Computed values

amorphous In2O3 (in cells of 150 atoms) | HSE06 (remark: a learned potential made the glass) | atomic contribution of In to the conduction-band edge state: 48 % | atomic contribution of O to the conduction-band edge state: 52 %